Simulation summary

Y2MgZrO6(11-2) (space group P2_1/c), against: GaAs / band alignment (HSE06, as a correction to r²SCAN) (remark: about 0.4 eV less on a face of like energy) / minimum carrier injection barrier from GaAs at the lowest-energy surface in HSE06 2.39 eV